{"formula": "ZnV2O4", "sg": "I41/a", "observed": "ZnV2O4 (Fd-3m): density = 5100 kg/m³", "xc": "r2SCAN+U", "density [g/cm³]": 5.16, "energy above competing phases [meV/atom]": -47}
{"formula": "AgCr2Te4", "sg": "Fd-3m", "xc": "r²SCAN", "density [g/cm³]": 6.32, "energy above competing phases [meV/atom]": -32, "cohesive energy [eV/atom]": 3.08, "states at Fermi level [per eV per atom]": 0.38}
{"formula": "Ba2AuBi", "sg": "Fm-3m", "xc": "optB86b-vdW", "density [g/cm³]": 8.04, "energy above competing phases [meV/atom]": -2}
{"formula": "CuMg2AlSe4", "sg": "I-4", "xc": "r²SCAN", "density [g/cm³]": 3.95, "cohesive energy [eV/atom]": 3.73}
{"formula": "Sc2CoIn8", "sg": "P4/mmm", "xc": "r²SCAN", "density [g/cm³]": 7.48, "energy above competing phases [meV/atom]": 0, "cohesive energy [eV/atom]": 3.20, "states at Fermi level [per eV per atom]": 0.39}
{"formula": "Y5Ni2Sb", "sg": "I4/mcm", "xc": "r²SCAN", "density [g/cm³]": 5.81, "energy above competing phases [meV/atom]": 16, "cohesive energy [eV/atom]": 4.61, "states at Fermi level [per eV per atom]": 0.81}
{"formula": "FeSb4", "sg": "C2/m", "xc": "GGA-PBEsol", "density [g/cm³]": 7.37, "energy above competing phases [meV/atom]": 74, "states at Fermi level [per eV per atom]": 0.39}
{"formula": "CuPtSbS3", "sg": "P2_12_12_1", "xc": "r2SCAN+rVV10", "density [g/cm³]": 6.82, "energy above competing phases [meV/atom]": -14, "cohesive energy [eV/atom]": 4.14}
{"formula": "PbSc4Se3", "sg": "I4/mmm", "xc": "r²SCAN", "density [g/cm³]": 5.89, "energy above competing phases [meV/atom]": 60, "cohesive energy [eV/atom]": 4.79, "states at Fermi level [per eV per atom]": 0.45}
{"formula": "Tl2Cu3GaSe4", "sg": "C222", "xc": "r2SCAN+rVV10", "density [g/cm³]": 7.58, "energy above competing phases [meV/atom]": 41, "cohesive energy [eV/atom]": 3.47}
{"formula": "CaPdIn", "sg": "Pnma", "xc": "r²SCAN", "density [g/cm³]": 6.39, "energy above competing phases [meV/atom]": -26, "cohesive energy [eV/atom]": 3.63, "states at Fermi level [per eV per atom]": 0.44}
{"formula": "CaAg6Al6", "sg": "Immm", "xc": "r²SCAN", "density [g/cm³]": 6.18, "energy above competing phases [meV/atom]": 12, "cohesive energy [eV/atom]": 3.30, "states at Fermi level [per eV per atom]": 0.23}